First-principles data

When CdSe (Fm-3m) is calculated with DFT (PBEsol) (remark: doubtful), the electronic density of states near the Fermi level (within about 0.2 eV) is 0.203 states/eV per atom.
We ran rVV10 on tantalum niobium silicide (TaNbSi) (P3m1) and found that its electronic density of states near the Fermi level (within about 0.2 eV) is 0.495 states/eV per atom and its Fermi velocity averaged over the Fermi surface is 4.923 10⁵ m/s.
Experimentally, unstrained Cu (Fm-3m) has a plasma energy of 9.3 eV (bulk, Drude parameter), a plasma energy of 8.7 eV (Drude fit with constant interband permittivity) and a plasma energy of 8.76 eV (Drude fit to optical data). When Cu (copper) (under uniaxial strain of +3% in the [111] direction) is calculated with r2SCAN meta-GGA, the electronic density of states near the Fermi level (within about 0.2 eV) is 0.286 states/eV per atom, the Fermi velocity averaged over the Fermi surface is 11.38 10⁵ m/s, the directionally averaged bare plasma frequency is 9.188 eV, the ω<sub>p</sub> (basal plane) is 9.207 eV, the Drude ħω_p (c-axis component) is 9.150 eV and the (ρλ)_avg over directions is 6.665 10⁻¹⁶ Ω m².
When intermetallic RuAgRh<sub>2</sub> (P3m1) is calculated with vdW-DF2, the electronic density of states near the Fermi level (within about 0.2 eV) is 1.669 states/eV per atom and the Fermi velocity averaged over the Fermi surface is 2.503 10⁵ m/s.